{"formula": "Li2Cl3", "sg": "R-3c", "xc": "DFT-LDA", "volume [Å³/atom]": 17.3}
{"formula": "PbGeF2I2", "sg": "R-3m", "xc": "rev-vdW-DF2", "formation energy [eV/atom]": -1.31}
{"formula": "tantalum vanadium oxide (Ta3VO10)", "sg": "Pm", "case": "(001) biaxial strain, ε = +3%", "xc": "r2SCAN meta-GGA", "hole mass (harmonic mean over directions) [m_e]": 2.772, "energy relative to the unstrained cell [meV/atom]": 18.06, "mean in-plane stress, positive in tension [GPa]": 6.919}
{"formula": "intermetallic Li3Ag", "sg": "I4/mmm", "xc": "r2SCAN meta-GGA", "formation energy [eV/atom]": -0.12}